| formula | system | method | remark | ¹¹B isotropic HFCC [MHz] | b(¹¹B) (A∥ = a + 2b) [MHz] |
|---|---|---|---|---|---|
| h-boron nitride | Si_{B}-C_{B} pair, at the measured lattice, charge +1, spin 1/2, about C1 symmetry, nucleus: B with 3 N at 1.43 to 1.46 Å, 2.64 Å from the atom with the most spin | r2SCAN on HSE06 geometries | in a test radical the isotropic part was over 25% off the all-electron value | -1.58 | -0.69 |